DFT results

- (0001)-oriented wurtzite Al0.86Sc0.14N between short-circuited nitrogen-terminated NbN(111) electrodes, t = 8 cation layers, cation-ordered alloy (minority species in zigzag chains), NbN (B1) strained to lattice-match the film, monodomain state: r²SCAN+rVV10 (remark: not checked against measurements) bulk value of the average out-of-plane cation–anion polar shift 0.56 angstrom
- VN(001)/P4mm-PbTiO3(001)/VN(001) capacitor under short-circuit boundary conditions, 16 cation planes thick, ending in TiO2 below and PbO above, rock-salt VN strained to fit the film, abrupt single-domain model, polarized away from the top interface: r²SCAN+rVV10 (remark: not checked against measurements) bulk value of the average out-of-plane cation–anion polar shift 0.41 angstrom
- w-AlN(0001) capacitor (Cr(111) electrodes, shorted, V = 0), 8 cation layers thick, bcc Cr strained to match the film, abrupt interfaces, single domain: r²SCAN+rVV10 (remark: not checked against measurements) bulk value of the average out-of-plane cation–anion polar shift 0.59 angstrom
- (0001)-oriented wurtzite Al0.67Sc0.33N between short-circuited titanium-terminated TiN(111) electrodes, 8 cation planes thick, ordered alloy with zigzag chains of the rarer cation, rock-salt TiN strained to fit the film, single domain, with 1/3 O added for each outermost cation at its top interface, polarized toward the top interface: r²SCAN+rVV10 (remark: not checked against measurements) bulk value of the average out-of-plane cation–anion polar shift 0.50 angstrom